Simulation summary

Task: estimate the DFT (r2SCAN) result for the point defect Sn_In in Nb2Ir2In in P4/mbm (1 in every 6 substituted).
Answer: substitution energy 0.23 eV

Task: estimate the optB86b-vdW result for the point defect Te_Se[0] (site 2 of 3) in Ge8SSe3Te4 in Pm (32 atoms per supercell, pure elements as reference) (remark: doubtful: it includes the strain energy of another functional's geometry).
Answer: formation energy 0.40 eV

Task: estimate the HISS result for a two-dimensional crystal of ZnBi2F12.
Answer: ionization energy 13.03 eV

Task: estimate the DFT (r2SCAN) result for the point defect V_Al[0] (next to 6 Al, 2 Mo, 2 Ni and 2 Ti) in TiMoNi2Al4 in Pmm2 (32-atom host supercell).
Answer: density of states within about 0.4 eV of the Fermi level 0.644 states/eV per atom

Task: estimate the DFT (r2SCAN) result for the (0001) surface of Fe2CoNi2 in R-3m (10.1 Å film).
Answer: work function 4.68 eV

Q: What does DD-RSH-CAM give for Ge2SSe3 in Cm?
A: The calculated widest gap near the Fermi level is 2.671 eV and the calculated gap between filled and empty levels is 2.671 eV.

Task: estimate the r2SCAN0 result for the point defect Ga_In (site 4 of 6) in In6NP3As2 in Cm (16.7% Ga doping).
Answer: calculated widest gap near the Fermi level 1.362 eV and calculated gap between filled and empty levels 1.362 eV

Task: estimate the r2SCAN+rVV10 result for the point defect V_Al[0] in CrFe2Al in P4/mmm (32-atom host supercell) (remark: doubtful: the cells may be in different spin or electronic states, so their differences needn't come from the stated change).
Answer: density of states within about 0.4 eV of the Fermi level 0.832 states/eV per atom, spin polarisation near the Fermi level -8.88 %, net spin moment of the cell 2.623 μB and largest spin moment on one atom 2.271 μB